First-principles data

formula  case  functional  remark  result
IrF* on Al/Ir-terminated IrAl(110)  -  rev-vdW-DF2  -  minimum bond length from adsorbed-species iridium to surface aluminum 2.36 Å; nearest-neighbor distance from adsorbate Ir to surface Ir 2.64 Å; length of the Ir–F bond in the adsorbed state 1.88 Å
Ir(acac)(CO)2 adsorbed on Ir(111) precovered with 11.2 Al per nm²  1.61 nm² cell, acac: acetylacetonate  rev-vdW-DF2  the surface itself rearranges; a bond is so stretched that an adsorbate may be little more than its pieces; the layer rearranges into a higher form than its reference, and a lower one may exist; it may split as it lands; the search may have missed a lower arrangement of the layer  minimum bond length from adsorbed-species iridium to surface aluminum 2.46 Å; minimum bond length from adsorbed-species oxygen to surface aluminum 1.78 Å; minimum bond length from adsorbed-species carbon to surface aluminum 2.09 Å; max. C-C bond length (adsorbate) 1.53 Å; longest C-O bond length in the adsorbate 1.48 Å; longest Ir-C bond length in the adsorbate 1.93 Å